First-principles data

Mg6SeTe5 (Cmmm) (+2.4% biaxial strain in the (001) plane) was studied in r2SCAN meta-GGA, where its strain energy per atom equals 8.490 meV/atom and its average in-plane stress (tensile positive) equals 2.079 GPa.
half-Heusler BiNiY (F-43m, No. 216) ((001) plane strained biaxially by +3%) was studied in DFT (PBE), where its strain energy per atom equals 21.15 meV/atom and its average in-plane stress (tensile positive) equals 4.779 GPa.
Within rVV10, hexagonal GeSb4Te7 (P-3m1) (+2% biaxial strain in the (0001) plane, other dimensions held) (remark: doubtful) is found to have a strain energy per atom of 7.384 meV/atom.
Bi2AlGa (P-4m2, No. 115) ([100], [001] shear strain component = +1.5%) was studied in DFT (PBE), where its strain energy per atom equals 0.482 meV/atom and its tangential stress equals 0.340 GPa.
CoPtO2 delafossite ([11-20] axis strained uniaxially by -1.5%) was studied in r2SCAN meta-GGA (remark: doubtful), where its strain energy per atom equals 2.296 meV/atom.
antifluorite PtK2Br6 ((001) plane strained biaxially by -1.5%) was studied in SevenNet-l3i5 (machine-learned potential), where its strain energy per atom equals 0.806 meV/atom and its average in-plane stress (tensile positive) equals -0.270 GPa.
Within SevenNet-0 (machine-learned potential), GaAlIn2O6 (Cm, No. 8) ((100) plane strained biaxially by -3%) is found to have a strain energy per atom of 16.71 meV/atom and an average in-plane stress (tensile positive) of -7.273 GPa.
Ni2CoFe (Cm, No. 8) ((001) plane strained biaxially by +2%) was studied in MEAM (force field), where its strain energy per atom equals 7.627 meV/atom and its average in-plane stress (tensile positive) equals 5.276 GPa.
Within DFT (PBEsol), AuAgTe (Cmcm, No. 63) ([001] axis strained uniaxially by -1.5%) is found to have a strain energy per atom of 0.465 meV/atom and a uniaxial normal stress (compression negative) of -0.362 GPa.
Within r2SCAN meta-GGA, SrZn2Sb2 (P-3m1) (+3% uniaxial strain along [11-20], other dimensions held) is found to have a strain energy per atom of 6.345 meV/atom and a uniaxial normal stress (compression negative) of 2.625 GPa.
Within MACE-MPA-0 (machine-learned potential), SnZrBa2O6 (P4/mmm, No. 123) ([110] axis strained uniaxially by -1%) is found to have a strain energy per atom of 1.067 meV/atom and a uniaxial normal stress (compression negative) of -2.315 GPa.
Within GFN1-xTB (tight binding), wurtzite InN (P63mc) (+2.4% shear strain between [0001] and [1-100]) is found to have a strain energy per atom of 0.719 meV/atom and a tangential stress of 0.551 GPa.
Within PET-MAD-S 1.6 (machine-learned potential), Mo2WN3 (P-3m1, No. 164) ((0001) plane strained biaxially by +1.6%) is found to have a strain energy per atom of 7.947 meV/atom and an average in-plane stress (tensile positive) of 7.798 GPa.
Within DFT (PBEsol), LiInHf2O6 (R3) (-1% uniaxial strain along [0001]) is found to have a strain energy per atom of 0.686 meV/atom and a uniaxial normal stress (compression negative) of -1.525 GPa.
HfTiS4 (P-3m1) (+2% biaxial strain in the (0001) plane) was studied in rev-vdW-DF2, where its strain energy per atom equals 7.963 meV/atom and its average in-plane stress (tensile positive) equals 3.155 GPa.
ZnCdMg2O4 (P4/mmm, No. 123) ((100) plane strained biaxially by -0.5%) was studied in DFT (PBE), where its strain energy per atom equals 0.468 meV/atom and its average in-plane stress (tensile positive) equals -1.177 GPa.
AlGaSc2O6 (P-6m2, No. 187) (biaxially strained by -3.6% in the (11-20) plane, cell otherwise fixed) was studied in DFT (PBEsol) (remark: doubtful), where its strain energy per atom equals 43.09 meV/atom.
Co2AuCu3Sn6 (P312) (+2.4% uniaxial strain along [11-20]) was studied in MACE-MPA-0 (machine-learned potential), where its strain energy per atom equals 2.449 meV/atom and its uniaxial normal stress (compression negative) equals 1.694 GPa.
TeSe (P3_221, No. 154) ((0001) plane strained biaxially by -1.6%) was studied in PET-OMat-S+D3(BJ) (machine-learned potential), where its strain energy per atom equals 1.337 meV/atom and its average in-plane stress (tensile positive) equals -0.486 GPa.
CuAgCo2 (R3m, No. 160) ((0001) plane strained biaxially by +1%) was studied in SevenNet-0 (machine-learned potential), where its strain energy per atom equals 2.562 meV/atom and its average in-plane stress (tensile positive) equals 3.071 GPa.
Pd3PtSiGe3 (Pm, No. 6) (biaxially strained by +2% in the (001) plane, cell otherwise fixed) was studied in PET-MAD-S 1.6 (machine-learned potential), where its strain energy per atom equals 10.89 meV/atom and its average in-plane stress (tensile positive) equals 5.216 GPa.
GaInPAs (P-4m2, No. 115) ((110) plane strained biaxially by -1.2%) was studied in PET-OMat-S (machine-learned potential), where its strain energy per atom equals 2.149 meV/atom and its average in-plane stress (tensile positive) equals -1.144 GPa.
Within SevenNet-0 (machine-learned potential), Ni2BaP2O8 (R-3, No. 148) ((10-10) plane strained biaxially by +0.5%) is found to have a strain energy per atom of 0.217 meV/atom and an average in-plane stress (tensile positive) of 0.556 GPa.
RuSrO3 (Imma, No. 74) ((001) plane strained biaxially by -0.75%) was studied in PET-OMat-S (machine-learned potential), where its strain energy per atom equals 1.152 meV/atom and its average in-plane stress (tensile positive) equals -1.967 GPa.